DFT results

MoCo3 (I4/mmm) by PBEsol+DMFT => largest lasting moment of a d shell in the paramagnet 0.508 μB, largest instantaneous moment of a d shell 1.764 μB
GaY₄Mg₃ (P4/mmm, No. 123), In_Mg (next to 6 Mg and 8 Y), 1 in 12 by SevenNet-l3i5 (machine-learned potential) => substitution energy -1.10 eV
HgBeS₂(010) slab (Pmn2₁, No. 31), 7.6 Å film by hybrid DFT (HSE06) => surface energy 0.27 J/m2
Co₆Hf₂B(111) slab (Fm-3m, No. 225), 8.6 Å film by DFT (r2SCAN) => surface energy 2.57 J/m2
IrTi (Cmcm, No. 63) by DFT (PBEsol) => elastic Debye temperature 345.6 K
La₅CaS₈ (I-4, No. 82), neutral Ca_La (site 1 of 2), 28-atom cell, from the pure elements by optPBE-vdW (remark: doubtful: it includes the strain energy of another functional's geometry) => formation energy -0.16 eV
GaZn₂Co₂(100) slab (P4/mbm, No. 127), 8.8 Å film by DFT (PBEsol) => work function 4.39 eV
Hg₄S₃Te (Pmn2₁, No. 31) by PET-OMat-S (machine-learned potential) => shear modulus (Hill average) 13.63 GPa, Young's modulus (Hill average) 37.08 GPa, highest zone-centre vibration of the computed cell 247.9 cm⁻¹, Poisson's ratio (Hill average) 0.360, longitudinal speed of sound in a polycrystal 2.929 km/s, transverse speed of sound in a polycrystal 1.369 km/s